According to one-shot HSE06 on r2SCAN+rVV10 orbitals and geometries, a free-standing HfO2 slab (parent phase: polar orthorhombic Pca21, orientation: (100), cation layers: 6) (c as the polar axis, uptake of 1 HF per surface in a 25 Å² cell) (remark: not checked against measurements; the bare film is only metastable) has an adsorption energy per HF relative to the bare film (negative if favorable) of -2.222 eV.

According to r2SCAN+rVV10, a free-standing (110) film of 6 cation layers cut from tetragonal (P42/nmc) Hf0.5Zr0.5O2 (indexed on a 3.6 × 3.6 × 5.2 Å cell, Hf and Zr in alternate planes, with 2 HF taken up on each face per 26 Å² cell) (remark: not checked against measurements; the bare film is only metastable; it may have no barrier to the lower form; only metastable) has an adsorption energy per HF relative to the bare film (negative if favorable) of -2.633 eV.

At the HSE06 on r2SCAN+rVV10 geometries level, a free-standing (101) film of 4 cation layers cut from polar orthorhombic (Pca21) ZrO2 (polar axis c, with 1 × (F⁻ added on the positive face and O replaced by F on the negative face) per 37 Å² cell) (remark: not checked against measurements; the bare film is only metastable) shows an energy change relative to the clean slab per surface charge pair added, with HF uptake and H2O release (negative if favourable) of -3.359 eV and an ionization energy shift with respect to the bare film (referenced to the bulk band edge, average of both faces) of 1.23 eV.